Q: What does SevenNet-l3i5 (machine-learned potential) give for carbon-site boron (BC) in Nb₃AlCN₃ [#25] (substituted fraction x = 1/4)?
A: The ΔE_sub is -0.02 eV.

Task: estimate the GGA-PBEsol result for titanium-site hafnium (HfTi) in ZrTiSi₄ [#38] (substituted fraction x = 1/5).
Answer: ΔE_sub 0.07 eV

Task: estimate the PET-OMat-S+D3(BJ) (machine-learned potential) result for selenium-site iodine (ISe) in Ga₄SeS₃ [#156] (biaxial ε∥ = -2.4% on (0001), doping level 1/4).
Answer: ΔE_sub 0.78 eV

Task: estimate the DFT-LDA result for C substituting for P (site 2 of 2) in Ga5P2As3 [R3m] (1 in 8) (remark: doubtful: it includes the strain energy of another functional's geometry).
Answer: ΔE_sub 3.01 eV

Task: estimate the GGA-PBEsol result for mercury-site indium (InHg) in CdHgZnTe₃ [#156] (at a (0001) biaxial strain of -2.4% (ordered structure's axes), site fraction 1/4).
Answer: ΔE_sub 0.32 eV

Task: estimate the MACE-MPA-0 (machine-learned potential) result for silicon-site aluminum (AlSi) in alpha-quartz SiO₂ (substituted fraction x = 1/9).
Answer: ΔE_sub 1.56 eV

Task: estimate the GGA-PBEsol result for oxygen-site fluorine (FO) in InLiO [#123] (substituted fraction x = 1/8).
Answer: ΔE_sub -1.89 eV

Q: What does GGA-PBEsol give for arsenic-site germanium (GeAs) (site 1 of 3) in Ga₂PAs [#6] (substituted fraction x = 1/6) (remark: doubtful)?
A: The ΔE_sub is 1.18 eV.

Task: estimate the PET-MAD-S 1.6 (machine-learned potential) result for selenium-site bromine (BrSe) (next to 2 Sn and 1 Ti) in TiSn₃S₆Se₂ [#8] (substituted fraction x = 1/4).
Answer: ΔE_sub -0.92 eV

Q: What does r²SCAN+rVV10 give for sulfur-site bromine (BrS) in orthorhombic SnS [#62] (biaxial ε∥ = +2.4% on (100), doping level 1/16) (remark: doubtful)?
A: The ΔE_sub is 0.56 eV.

Q: What does PET-OMat-S (machine-learned potential) give for indium-site gallium (GaIn) in Y₃InN₄ [#139] (substituted fraction x = 1/4)?
A: The ΔE_sub is 0.14 eV.

Task: estimate the MACE-MPA-0 (machine-learned potential) result for carbon-site phosphorus (PC) in Ti₂C [#141] (substituted fraction x = 1/8).
Answer: ΔE_sub 0.70 eV

Task: estimate the PET-MAD-S 1.6 (machine-learned potential) result for Mo substituting for W in Ta3WN4 [P-6m2] (1 in 4).
Answer: ΔE_sub -0.46 eV

Task: estimate the GGA-PBEsol result for arsenic-site antimony (SbAs) in Sr₄As₂O [#139] (substituted fraction x = 1/10).
Answer: ΔE_sub 0.14 eV

Q: What does rev-vdW-DF2 give for platinum-site indium (InPt) (site 3 of 3) in Pt₄SSe₇ [#6] (substituted fraction x = 1/8)?
A: The ΔE_sub is 0.00 eV.

Q: What does GGA-PBE give for rubidium-site strontium (SrRb) in RbZn₄As₃ [#123] (substituted fraction x = 1/4)?
A: The ΔE_sub is -0.28 eV.